First-principles data

Cu2FCl (space group P4/mmm); DFT (PBEsol); lowest q = 0 optical phonon frequency ν_opt (minus sign if imaginary): -93.72 cm⁻¹
CsKRuF6 (space group F-43m); CHGNet 0.3.0 (machine-learned potential); lowest q = 0 optical phonon frequency ν_opt (minus sign if imaginary): -37.27 cm⁻¹
α-rhodium(III) oxide, (0001) plane strained biaxially by +3%; DFT (PBEsol); lowest q = 0 optical phonon frequency ν_opt (minus sign if imaginary): 195.2 cm⁻¹
ZnGeCl6, 2D sheet; DFT (PBE); lowest q = 0 optical phonon frequency ν_opt (minus sign if imaginary): 61.13 cm⁻¹